DFT results

[DFT (LDA)] TaSn3Te4S2Se2 [Pm] (remark: doubtful: it includes the strain energy of another functional's geometry): enthalpy of mixing ΔH_mix from the Pm end members TaSn3S6Se2 and TaSn3Te6Se2 = 4.219 meV per atom